Calculated properties

- Hf₂ZrNbS₈ (P3m1, trigonal), substitutional bromine impurity at the sulfur site (site 1 of 8), 1 in 32: DFT-PBEsol electronic density of states near the Fermi level (within about 0.4 eV) 0.306 states/eV per atom
- Nb2WCN2 (P-6m2): optB88-vdW electronic density of states near the Fermi level (within about 0.4 eV) 0.255 states/eV per atom
- W (Pm-3n), La substituting for W (12-fold site), 12.5% La: MGGAC electronic density of states near the Fermi level (within about 0.4 eV) 0.845 states/eV per atom
- ordered NbS₀.₅Se₁.₅ (P-6m2, hexagonal): GAM electronic density of states near the Fermi level (within about 0.4 eV) 0.739 states/eV per atom
- Cu₂SnTe₃ (Cm, monoclinic), substitutional rhenium impurity at the tin site, 1 in 5: DFT-PBEsol electronic density of states near the Fermi level (within about 0.4 eV) 0.253 states/eV per atom
- Mo₃VSe₇Te (P3m1, trigonal), substitutional sulfur impurity at the selenium site (site 4 of 7), 1 in 21: DFT (LDA) electronic density of states near the Fermi level (within about 0.4 eV) 0.251 states/eV per atom, spin polarization around the Fermi energy -12.41 %, net μ_spin per cell 2.333 Bohr magnetons, maximum spin magnetic moment on a single atom 0.946 Bohr magnetons
- BaPdZn₂ (Cmcm, orthorhombic): hybrid DFT (HSE06) electronic density of states near the Fermi level (within about 0.4 eV) 0.410 states/eV per atom
- ScZrZn2 (P4/mmm), neutral Sc vacancy, 32-atom cell: DFT (r2SCAN) electronic density of states near the Fermi level (within about 0.4 eV) 0.784 states/eV per atom